Simulation summary

CoNiB (space group Fdd2) / HSE06 / D(E) averaged from about 0.4 eV below to about 0.4 eV above E_F 0.404 states/eV per atom
tetragonal Au5AgGa2 (space group I4/mcm, no. 140) / r²SCAN / D(E) averaged from about 0.4 eV below to about 0.4 eV above E_F 0.243 states/eV per atom
orthorhombic Ca5Ge3H (space group Fmmm, no. 69), substitutional Bi on the Ge site (9-fold site), 1 in 12 / HSE06 / D(E) averaged from about 0.4 eV below to about 0.4 eV above E_F 0.364 states/eV per atom
monoclinic Ag7AuGa2Sb (space group Cm, no. 8) / PBEsol+D3(BJ) / D(E) averaged from about 0.4 eV below to about 0.4 eV above E_F 0.302 states/eV per atom
tetragonal Ti2FeIr (space group P4/mmm, no. 123) / r²SCAN-L / D(E) averaged from about 0.4 eV below to about 0.4 eV above E_F 0.660 states/eV per atom / near-E_F spin polarization 37.55 % / largest local magnetic moment (spin contribution) 1.196 Bohr magnetons
Ir2CoPt (space group R3m), neutral Co vacancy, 36-atom cell / r²SCAN / D(E) averaged from about 0.4 eV below to about 0.4 eV above E_F 1.075 states/eV per atom / near-E_F spin polarization -14.83 % / largest local magnetic moment (spin contribution) 2.068 Bohr magnetons
tetragonal BaAg3In4 (space group P4/mmm, no. 123), substitutional Rb on the Ba site, 1 in 4 / HSE06 / D(E) averaged from about 0.4 eV below to about 0.4 eV above E_F 0.374 states/eV per atom
tetragonal Ba2AuGa3Ge4 (space group P-4m2, no. 115) / r²SCAN / D(E) averaged from about 0.4 eV below to about 0.4 eV above E_F 0.315 states/eV per atom